Calculated properties

## glassy InGaZnO4, O atom (bonded to 2 In, 1 Ga and 1 Zn; 3.49 Å from the defect) at interstitial H (charge -1; as a hydroxyl; nearest metals Ga at 2.5 Å, In at 2.6 Å, Zn at 2.8 Å, Zn at 2.9 Å and In at 3.1 Å)
HSE06 on r²SCAN geometries results
remark: such values missed their lab check; a learned potential made the glass; it may ionize in a larger cell; metals trap two of the electrons, and in HSE06 such forms are almost never as stable as charge +1
¹⁷O quadrupolar coupling constant C_Q: -2.17 MHz